IrNi3GeSi3 [Pm, #6] by DFT-PBE → density 8.233 g/cm³, mean distance to the nearest neighbour 2.338 Å, lattice constant a 5.336 Å, lattice constant b 3.377 Å, lattice constant c 5.879 Å, β of the conventional cell 90.34 °